DFT results

## TlIn₂Ga₂O₆(AsO₄) (space group P1̄, triclinic)
r²SCAN+rVV10 results
calculated electronic band gap: 1.77 eV

## Mg₃MnBe₂Al₃ (space group P6̄2m, hexagonal)
PBEsol results
V/N: 15.9 A^3/atom

## Ti₂RuOs (space group Fm3̄m, cubic)
r2SCAN results
bulk modulus K: 247 GPa

## HgRhO₂ (space group R3̄m, rhombohedral)
PBEsol results
theoretical density: 9.84 g/cm³
formation energy ΔE_cp relative to the most competing phases: 56 meV/atom
total DOS at the Fermi energy: 0.53 per eV per atom

## K₅Tl₃O (space group Immm, orthorhombic)
r²SCAN+rVV10 results
formation energy: -0.53 eV per atom

## Nd₃Ru₄Ge₁₃ (space group Pm3̄n, cubic), compare: mixture
RPBE against the same mixture relaxed again results
E_RPBE(compound) − E_RPBE(competing-phase mixture): 46 meV/atom

## CoPt2Sn3 (space group P63/mmc)
r2SCAN results
calculated electronic band gap: 0.00 eV

## Ni4Ge3As (space group Pm)
PBEsol results
theoretical density: 8.25 g/cm³
formation energy ΔE_cp relative to the most competing phases: 9 meV/atom
total DOS at the Fermi energy: 0.40 per eV per atom